Simulation summary

LAK on r²SCAN geometries predicts that an H atom (neighbours Zn at 1.63 Å (which has 3 O), In at 1.91 Å (5 O); nearest O at 2.74 and 2.79 Å) at an O vacancy holding two H (charge +2; as one H on metal and a hydroxyl; the missing O was bonded to 2 In and 1 Zn; nearest metals Zn at 1.9 Å, In at 2.3 Å, In at 2.5 Å, Zn at 2.7 Å and In at 3.4 Å) in amorphous ternary oxide containing indium and zinc in a mole ratio of 5 to 1 (remark: such values missed their lab check, which had only other elements; a learned potential made the glass) has a ²H quadrupolar coupling constant (C_Q) of 0.069 MHz and a η (EFG) of 0.32.
HSE06 on r²SCAN geometries gives InAs (space group F-43m) doped with 5.6×10²⁰ cm⁻³ N occupying 3.12% of the As sublattice (periodic array of neutral dopants, at the undoped r2SCAN+rVV10 lattice, no spin-orbit coupling) (remark: not checked against measurements) a M_rms·V_cell for dopant scattering of electrons (q = 0.90 Å⁻¹, states 1.27 eV from Ec) of 350 eV Å³.
TASK predicts that an O vacancy with added H near the interface of amorphous HfO2 on amorphous SiO2 (2.0 Å into the amorphous HfO2 from interface 1) (remark: one site in one model; one charge is only metastable; the glass itself may hold the carrier; the passivant doesn't stay bonded at the defect; a nearby site is lower; a lower state of another sort isn't counted; the same calculation in HSE06 missed its lab check) has an E(+2/+1) − EV, with EV of amorphous HfO2 of -0.03 eV.
HSE06 hybrid DFT predicts that a regular Zn atom (as a self-trapping site) near the interface of amorphous HfO2 on amorphous InGaZn4O7 (6.8 Å into the amorphous InGaZn4O7 from interface 1, at a site bonded to 4 O) (remark: one site in one model; shallow levels aren't counted) has a q for E_VBM ≤ EF ≤ E_CBM in a-InGaZn4O7 of 0.00 e.
r2SCAN meta-GGA predicts that an O atom (bonded to 1 Ga and 2 Zn; 3.09 Å from the defect) at an O vacancy (charge 0; the missing O was bonded to 2 Ga and 2 Zn; nearest metals Zn at 1.6 Å, Zn at 1.6 Å, Ga at 1.9 Å, Ga at 2.5 Å and Ga at 3.5 Å) in amorphous ternary oxide containing gallium and zinc in a mole ratio of 2 to 1 (remark: such values missed their lab check; a learned potential made the glass) has a ¹⁷O QCC (C_Q) of 5.38 MHz and a η (EFG) of 0.68.
r²SCAN with semicore states gives an O atom (bonded to 3 In at 2.03 to 2.16 Å) in amorphous In-Ga oxide (In:Ga = 3:1) (defect-free, quenched sample 7) (remark: such values missed their lab check; a learned potential made the glass) a ¹⁷O QCC (C_Q) of 6.29 MHz.
r²SCAN+rVV10 gives a wurtzite-phase ZnO (0001) layer between two grounded Hf-terminated HfN (111) contacts (8 cation planes thick, rock-salt HfN strained to fit the film, single domain, at the interface that the polarization points away from) (remark: not checked against measurements; an interface reacted) an out-of-plane separation Δz between the film's outermost cations and the electrode's terminating plane of 3.99 Å, a vertical buckling in the electrode's terminating layer at the interface of 0.00 Å, an electrode Bader charge (half nearest the interface) of 14.84 e/nm², a mean Bader charge on the outermost oxygen atoms of the film of -1.33 e and a maximum vertical offset Δz of the film's O from its outermost cations (positive toward the electrode) of 3.04 Å.
LC-ωPBE-D3(BJ)/SMD//B3LYP-D4 predicts that the reaction of the NH2O⁻ anion with SiH2(OH)–GeH3 (model compound for SiGe) that cleaves the Si–Ge linkage in water (3 further explicit waters, etchant at 1 mol/L, associative path) (remark: this method missed its lab check; ωB97M-V's barriers for Ge and SiGe are far above those from measured etch rates) has a free energy of activation ΔG_act (25 °C, max. rise from reactants or any prior minimum) of 30.7 kJ mol⁻¹ and a log10 of the Eyring rate constant per bond (s⁻¹) at 25 °C and 1 M etchant of 7.4.
HISS predicts that a near-interface Si vacancy in Si3N4/Si(111) (0.7 Å into the Si from interface 1, at a site bonded to 1 N + 3 Si) (remark: one site in one model; the defect moves or rebonds away from this site; includes a wider rearrangement of the stack; the same calculation in HSE06 missed its lab check) has an energy of the +2/+1 charge transition level above the valence-band maximum of silicon of 0.56 eV.
CCSD(T)//ωB97X-D3(BJ) predicts that the formation of IrH(CH2CHCH2)(OH)(CO)2 from Ir(CH2CHCH2)(CO)2 and H2O by gas-phase oxidative addition (remark: the same calculation in ωB97M-V missed its lab check on transition metals' reaction enthalpies) has a H(products) − H(reactants) at 298 K of 24.8 kJ mol⁻¹.
TASK on r²SCAN geometries gives BP (F-43m) with 3.12% of the B atoms replaced by Ge (1.3×10²¹ cm⁻³) (periodic array of neutral dopants, at the undoped r2SCAN lattice, no spin-orbit coupling) (remark: not checked against measurements) an EF relative to the CB edge (undoped host, rigid bands, equal number of added electrons) of 0.318 eV and a D(EF) for rigid bands of the pure host at matched electron density of 6.4e+21 per eV per cm³.
r2SCAN meta-GGA predicts that Sn on C's site next to a vacancy of C in C [Fd-3m] (net spin 1 μB at charge -1 and 0 μB at charge -2) (remark: such values missed their lab check) has an emission bandwidth at 0 K for electron capture by a center of charge -1 of 0.12 eV and a PL FWHM (0 K, hole capture, initial charge -2) of 0.10 eV.
PBEsol on r²SCAN+rVV10 geometries predicts that a shorted capacitor of wurtzite Al0.86Sc0.14N (0001) between V-ended VN(111) electrodes (8 cation planes thick, ordered alloy with zigzag chains of the rarer cation, rock-salt VN strained to fit the film, abrupt single-domain model) (remark: the same calculation in HSE06 missed its lab check) has a Schottky barrier for electrons ΦBn (P away from the contact) of 0.94 eV, an electron Schottky barrier height with polarization pointing toward the interface of 1.78 eV, a hole barrier Φh at the interface with negative bound polarization charge of 2.49 eV and a hole Schottky barrier height with polarization pointing toward the interface of 1.65 eV.
HSE06-D3(BJ)//r²SCAN+rVV10 gives the ligand transfer F* + Al(CH3)3 → CH3* + AlF(CH3)2, which hands CH3 to a top Mg atom (originally bonded to 5 F; already with 1 CH3 in place of as many F) on MgF2 (110) surface (1.58 nm² cell) (remark: not checked against measurements) a ΔE_ads before reaction (negative if bound) of -1.42 eV.
RPBE at r²SCAN's lattice predicts that Hf on Al's site next to interstitial H in θ-Al2O3 [C2/m] (charge 0, Cs symmetry, local vibrational mode: the highest of 3) has a harmonic frequency calculated in the 100-atom host supercell with one k-point of 1703 1/cm.
PBEsol at r²SCAN's lattice predicts that the C_N-O_N complex in c-boron nitride (charge 0, Cs symmetry, atom: the defect's C, with 4 B as neighbours) has an Einstein frequency along the stiffest axis (all other atoms fixed) of 1031 1/cm.
r²SCAN-D4/SMD//B3LYP-D4 gives scission of the Si-O bond of SiH(CH3)2-OSiH3 by acid hydrolysis with H3O⁺ in aqueous medium, with SiH(CH3)2-OSiH3 a cluster model of a silylated oxide or low-k film (3 further explicit waters, etchant at 1 mol/L, associative path) (remark: this method missed its lab check; in ωB97M-V/SMD it lies below a neighboring minimum, so is no barrier from that side; probably too high, as the hydronium must stay beside the bond) a free energy of activation from the separated reactants to the first transition state at 25 °C (Si–O bond formation with 2 hydrogen transfers) of 83.1 kJ mol⁻¹ and a Gibbs free energy of TS2 (Si–O bond cleavage) relative to the separated reactants at 25 °C of 73.9 kJ mol⁻¹.
HSE06-D3(BJ) on r²SCAN+rVV10 geometries predicts that a parallel bilayer of CdI2-type ZnBr2 on GaSe midway between AbbA BcA and AbbA CaB stacking (sites lettered from the bottom, anions in capitals, strained to a common lattice) (remark: not checked against measurements) has an electrostatic potential step Δφ across the slab (vacuum above minus below) of 62.7 mV.
optB88-vdW//rev-vdW-DF2 gives the reaction (CH3)3CNH2* → CH3C(CH2)(CH3)NH2* + H* on Pt(111) (remark: the same calculation in rev-vdW-DF2 missed its lab check) a forward barrier Ea,fwd, referenced to the adsorbed reactant of 0.96 eV and an ETS relative to the gas-phase reactant of -0.65 eV.
HSE06 hybrid DFT gives an N vacancy near the heterointerface of Al0.5Ga0.5N grown pseudomorphically on GaN(0001) (3.5 Å into the Al0.5Ga0.5N from interface 1, the Ga face, (0001), of GaN against Al0.5Ga0.5N, at a site bonded to 2 Al + 2 Ga) (remark: one site in one model; a metastable level; this method missed its lab check; includes rebonding) an ET,vert(+3→+2) − EV(GaN) of 1.77 eV, a Franck-Condon relaxation energy in charge state +2 after the vertical transition from +3 of 1.04 eV and an offset ΔQ of the potential energy minima in the configuration coordinate diagram, +3/+2 of 3.8 amu^½ Å.
HSE06 hybrid DFT predicts that Zn_La in A-lanthana (charge 0, spin 1/2, about Cs symmetry, nucleus: La with 7 O at 2.34 to 2.79 Å, 2.75 Å from the atom with the most spin, mean of 2 alike) (remark: a lower, rearranged state exists) has a Voronoi spin population of the atom of -0.004 electrons and a d-orbital spin population in the atom's PAW sphere of -0.002 electrons.
r2SCAN meta-GGA predicts that Mg on Hf's site next to a vacancy of O in HfZrO4 [Pc] (on the O site with 2 Hf + 1 Zr neighbours at a mean 2.11 Å, net spin 0 μB at charge +2 and 1 μB at charge +1) (remark: one charge is never the lowest (negative U)) has a generalized coordinate change ΔQ, charge states +2/+1 of 6.06 amu^½ Å and a largest single-atom relaxation between charge states +2 and +1 of 0.80 Å.
GGA-PBEsol predicts that an isolated Fe adatom on the bare GaN(10-10) surface (unreacted with the surface) (remark: the same calculation in r2SCAN+rVV10 missed its lab check; the intact adatom is only metastable) has an Eb = E_slab + E_atom − E_slab+atom of 2.85 eV.
ωB97M-V//r²SCAN+rVV10 predicts that the ligand transfer F* + SnCl4 → Cl* + SnFCl3, which hands Cl to a top In atom (originally bonded to 6 F) on InF3(01-12) (1.17 nm² cell) (remark: r2SCAN+rVV10 missed its lab check on barriers; a higher saddle may lie on the way; a lower path may exist; a more strongly bound state lies off this path; the barrier may be largely the molecule's release from another site; the saddle may be that of another motion) has an effective barrier including desorption, defined as the largest rise from any state to a later state of 1.46 eV.